- wurtzite ZnTe (P63mc), (11-20) surface, 8.7 Å film: DFT-PBE mean distance to the nearest neighbour 2.620 Å, distance between the film's outermost nuclei 6.910 Å, shortest distance between two atoms 2.598 Å
- GaB2N2As (Cm), (010) surface, 4.5 Å film: DFT (LDA) mean distance to the nearest neighbour 1.651 Å, distance between the film's outermost nuclei 3.826 Å, shortest distance between two atoms 1.424 Å
- SrZn₂N₂ (P2/m), (110) surface plane, film thickness 5.1 Å: DFT-PBEsol mean distance to the nearest neighbour 2.033 Å, distance between the film's outermost nuclei 2.983 Å, shortest distance between two atoms 1.860 Å
- α-LiAlO2 (R-3m), (11-20) surface, 5.7 Å film: DFT-PBE mean distance to the nearest neighbour 1.850 Å, distance between the film's outermost nuclei 4.286 Å, shortest distance between two atoms 1.773 Å
- Fe₂CoNi₂ (I4/mmm), (110) surface plane, film thickness 3.5 Å: DFT-PBEsol mean distance to the nearest neighbour 2.382 Å, distance between the film's outermost nuclei 1.809 Å, shortest distance between two atoms 2.332 Å
- IrPtO₄ (P4̄2₁m), (100) surface plane, film thickness 6.9 Å: DFT-PBE mean distance to the nearest neighbour 1.965 Å, distance between the film's outermost nuclei 6.715 Å, shortest distance between two atoms 1.929 Å
- ZrTa₂C₃ (P3̄m1), (101̄0) surface plane, film thickness 5.5 Å: DFT-PBEsol mean distance to the nearest neighbour 2.040 Å, distance between the film's outermost nuclei 4.309 Å, shortest distance between two atoms 1.987 Å
- beta-Bi₂Pd, 2D slab, 1-layer slab: PBE+D3(BJ) mean distance to the nearest neighbour 2.962 Å, height between the outermost atoms 3.716 Å, lattice constant a 3.263 Å
- ordered Mg₀.₂₅Zn₀.₇₅O (P3m1), (112̄0) surface plane, film thickness 6.6 Å: DFT-PBE mean distance to the nearest neighbour 1.922 Å, distance between the film's outermost nuclei 4.978 Å, shortest distance between two atoms 1.871 Å
- InSb, (110) surface plane, film thickness 6.9 Å: DFT-PBEsol mean distance to the nearest neighbour 2.824 Å, distance between the film's outermost nuclei 5.165 Å, shortest distance between two atoms 2.814 Å
- rock-salt LiCl (Fm-3m), (110) surface, 10.7 Å film: DFT-PBEsol mean distance to the nearest neighbour 2.409 Å, distance between the film's outermost nuclei 9.038 Å, shortest distance between two atoms 2.348 Å
- GeSc₂SeTe₃ (Imm2), (100) surface plane, film thickness 8.6 Å: DFT-PBEsol mean distance to the nearest neighbour 2.685 Å, distance between the film's outermost nuclei 6.456 Å, shortest distance between two atoms 2.507 Å
- β-Ag2Te (P21/c), (010) surface, 6.8 Å film: DFT-PBE mean distance to the nearest neighbour 2.759 Å, distance between the film's outermost nuclei 6.012 Å, shortest distance between two atoms 2.722 Å
- Ti₂NbAl₃ (P3̄m1), (101̄0) surface plane, film thickness 11.7 Å: DFT-PBEsol mean distance to the nearest neighbour 2.650 Å, distance between the film's outermost nuclei 10.61 Å, shortest distance between two atoms 2.585 Å
- ordered CdS₀.₅Te₀.₅ (R3m), (112̄0) surface plane, film thickness 8.9 Å: DFT-PBE mean distance to the nearest neighbour 2.598 Å, distance between the film's outermost nuclei 7.634 Å, shortest distance between two atoms 2.505 Å
- Sc₅AlN₆ (C2/m), (100) surface plane, film thickness 13.2 Å: DFT-PBEsol mean distance to the nearest neighbour 2.143 Å, distance between the film's outermost nuclei 10.91 Å, shortest distance between two atoms 2.087 Å